Simulation summary

Calculations on ordered ZnS0.5Te0.5 (P3m1) (ε_biax = -2.4% in the (11-20) plane) with PET-OMat-S (machine-learned potential) yield a lowest zone-center optical phonon frequency (negative if imaginary) of 27.22 cm-1. With HSEsol, we obtain for YNiB2 (Amm2) (+0.75% uniaxial strain along [100]) a lowest zone-center optical phonon frequency (negative if imaginary) of 142.0 cm-1. Calculations on AlNaS2 (R-3m) with PET-OMAD-S (machine-learned potential) yield a lowest zone-center optical phonon frequency (negative if imaginary) of 143.5 cm-1, an average lattice thermal conductivity at 300 K of 5.875 W m⁻¹ K⁻¹, a κ_lat ⊥ c at 300 K of 7.342 W m⁻¹ K⁻¹, a phonon thermal conductivity along the c-axis at 300 K of 2.942 W m⁻¹ K⁻¹ and an average lattice thermal conductivity of the isotopically pure crystal at 300 K of 5.900 W m⁻¹ K⁻¹. Calculations on Ga2InAl2As5 (Cm) (ε_biax = +2.4% in the (010) plane) with HSE06 yield a lowest zone-center optical phonon frequency (negative if imaginary) of 58.91 cm-1. With r²SCAN, we obtain for Fe2Mn (Cmcm) (+2.4% equibiaxial strain in (100), other strain components zero) a lowest zone-center optical phonon frequency (negative if imaginary) of 154.1 cm-1. With PBEsol, we obtain for MoTi2CN2 (I4/mmm) a lowest zone-center optical phonon frequency (negative if imaginary) of 162.9 cm-1. Calculations on Cd6Se2TeS3 (P1) with PBEsol yield a lowest zone-center optical phonon frequency (negative if imaginary) of 35.36 cm-1. Calculations on Sr4Sb2O (I4mm) (uniaxial strain ε = +2% along [001]) with r²SCAN yield a lowest zone-center optical phonon frequency (negative if imaginary) of 68.07 cm-1, a ⟨ε_∞⟩ of 7.140 and a directionally averaged long-wavelength refractive index of 2.672. Calculations on Zr2SiPTe2 (P-4m2) with HSE06+D3(BJ) yield a lowest zone-center optical phonon frequency (negative if imaginary) of 77.02 cm-1. With PBEsol+D3, we obtain for KLiSO4 (I-4) a lowest zone-center optical phonon frequency (negative if imaginary) of -44.42 cm-1. With PBEsol, we obtain for LuSi (lutetium monosilicide) (Cmcm) (lattice fixed to that of HfSi) a lowest zone-center optical phonon frequency (negative if imaginary) of 129.4 cm-1. With HSE06, we obtain for Mg2C3 (dimagnesium tricarbide) (C2/m) (ε_biax = -1.5% in the (100) plane) a lowest zone-center optical phonon frequency (negative if imaginary) of 246.7 cm-1. Calculations on Ga4Sc3HfSb4 (I4mm) (lattice fixed to that of HfTi3Ga4Sb4) with PBEsol yield a lowest zone-center optical phonon frequency (negative if imaginary) of 63.30 cm-1. With PBEsol, we obtain for CaBaSbBr (R-3m) a lowest zone-center optical phonon frequency (negative if imaginary) of 42.63 cm-1, a ⟨ε_∞⟩ of 5.881, an average lattice thermal conductivity at 300 K of 1.399 W m⁻¹ K⁻¹, a κ_lat ⊥ c at 300 K of 1.362 W m⁻¹ K⁻¹, a phonon thermal conductivity along the c-axis at 300 K of 1.474 W m⁻¹ K⁻¹ and an average lattice thermal conductivity of the isotopically pure crystal at 300 K of 1.403 W m⁻¹ K⁻¹. With PBEsol, we obtain for CoN (cobalt mononitride) (F-43m) (-4.5% uniaxial deformation along [110], cell otherwise fixed) a lowest zone-center optical phonon frequency (negative if imaginary) of 674.8 cm-1. With PBEsol, we obtain for InBiO4 (Cmmm) (-0.75% biaxial strain in the (001) plane) (remark: doubtful) a lowest zone-center optical phonon frequency (negative if imaginary) of 45.75 cm-1. In the lab, unstrained CeO2 (Fm-3m) shows a thermal conductivity of 11.5 W/(m K) (ceramic, 311 K, bulk density 6.20 g/cm3, not fully dense) and a thermal conductivity of 12 W/(m K) (ceramic, 300 K). In the lab, unstrained CeO2 (cubic, Fm-3m) shows a thermal conductivity of 12.1 W/(m K). With PET-OMat-S+D3(BJ) (machine-learned potential), we obtain for ceria (cerium(IV) oxide) (ε_biax = +1% in the (111) plane) a lowest zone-center optical phonon frequency (negative if imaginary) of 264.9 cm-1, an average lattice thermal conductivity at 300 K of 13.08 W m⁻¹ K⁻¹, a κ_lat ⊥ c at 300 K of 12.55 W m⁻¹ K⁻¹, a phonon thermal conductivity along the c-axis at 300 K of 14.13 W m⁻¹ K⁻¹ and an average lattice thermal conductivity of the isotopically pure crystal at 300 K of 13.10 W m⁻¹ K⁻¹. With HSE06, we obtain for Zr4Sn3HfP2 (Fmmm) a lowest zone-center optical phonon frequency (negative if imaginary) of -162.9 cm-1. With PBEsol, we obtain for Zn3YCa2 (P4/mmm) a lowest zone-center optical phonon frequency (negative if imaginary) of 75.84 cm-1, a phonon-limited in-plane resistivity ρ_ab at 300 K of 27.68 micro-ohm cm, a phonon-limited resistivity along the c axis at 300 K of 33.49 micro-ohm cm, a dimensionless electron–phonon coupling λ_el-ph of 0.459 and an electron MFP at 300 K of 4.789 nm. Calculations on Ni2PdMoGe2 (P4mm) with HSE06 yield a lowest zone-center optical phonon frequency (negative if imaginary) of 100.2 cm-1. With r²SCAN, we obtain for Mn2Ge2STe3 (R3m) (remark: not the ground state) a lowest zone-center optical phonon frequency (negative if imaginary) of -45.91 cm-1. With PBEsol, we obtain for Sn2Ni (I4/mcm) a lowest zone-center optical phonon frequency (negative if imaginary) of 90.80 cm-1. With EAM (force field), we obtain for Cu2Mo (C2/c) a lowest zone-center optical phonon frequency (negative if imaginary) of 86.44 cm-1. Calculations on eta-Ti3N2 (R-3m) (at 5 GPa) with MACE-MPA-0 (machine-learned potential) yield a lowest zone-center optical phonon frequency (negative if imaginary) of 161.9 cm-1.